{"compound": "Ga8PAs7", "space_group": "I-42m", "method": "DD-r²SCANH+SOC", "theoretical widest band gap in the vicinity of the Fermi level [eV]": 1.458, "theoretical energy of the lowest unoccupied state relative to the highest occupied state [eV]": 1.458}
{"compound": "CaCu2Ge", "space_group": "P63/mmc", "system": "neutral native Cu interstitial, supercell of 32 atoms", "method": "LDA", "mean density of states in a window of roughly ±0.4 eV centred on EF [states/eV per atom]": 0.329}